Q: What does PET-OMat-S (machine-learned potential) give for rhombohedral sodium indium rhodium selenide Na4In3RhSe8 (R-3m)?
A: The shear modulus (Hill average) is 22.03 GPa, the Young's modulus (Hill average) is 55.89 GPa, the elastic constant C11 is 85.34 GPa, the elastic constant C12 is 30.21 GPa, the elastic constant C13 is 22.00 GPa and the elastic constant C33 is 54.54 GPa.